Calculated properties

[DFT (PBEsol)] orthorhombic Cr3HfN4 [No. 65], using the HfTi3N4 cell parameters: net moment = 1.03 μB per atom
[r2SCAN meta-GGA] tetragonal CdO2Zn [No. 123], (100) in-plane biaxial strain of +2.4%: density of states within about 0.2 eV of the Fermi level = 0.051 states/eV per atom, energy relative to the unstrained cell = 10.20 meV/atom, mean in-plane stress, positive in tension = 5.820 GPa
[DFT-LDA] rutile-type tungsten dioxide: energy of formation = -2.34 eV per atom [observed: WO2 (P21/c): formation enthalpy -589.5 kJ/mol (298.15 K)]
[DFT (PBE)] tetragonal BiCl6NaRb2 [No. 123], (001) in-plane biaxial strain of +2%: lattice constant a = 5.571 Å, lattice constant c = 11.29 Å, density = 2.918 g/cm³, mean distance to the nearest neighbour = 2.877 Å, shortest distance from Cl to its first shell of neighbours = 2.660 Å, longest distance from Cl to its first shell of neighbours = 2.786 Å